Calculations on an O atom (neighbours Zn at 1.79 Å (which has 3 O), Ga at 1.87 Å (4 O), In at 2.39 Å (6 O); 3.52 Å from the defect) at an O vacancy (charge +1; the missing O was bonded to 1 In, 1 Ga and 2 Zn; nearest metals Zn at 2.1 Å, Ga at 2.2 Å, In at 2.4 Å, Zn at 2.9 Å and Zn at 2.9 Å) in amorphous InGaZnO4 of low density (4.75 g/cm³) with r²SCAN (remark: not checked against measurements; a learned potential made the glass; this form is never the stable one in HSE06) yield a contact hyperfine parameter for O-17 of -20.4 MHz, a ¹⁷O hyperfine coupling Axx (smallest-magnitude principal value) of -12.1 MHz, a ¹⁷O hyperfine coupling Ayy (intermediate-magnitude principal value) of -12.2 MHz and a largest-magnitude principal value of the ¹⁷O hyperfine tensor of -37.0 MHz.